Computed values

| crystal | space group | system | theory | distance from Ge to O (the 7th nearest O) [Å] | stretching force constant between Ge and O (the 7th nearest O) [eV/Å²] |
|---|---|---|---|---|---|
| monoclinic ZrO2 | P21/c | Ge on Zr's site, neutral | HSE06 | 2.86 | -1.7 |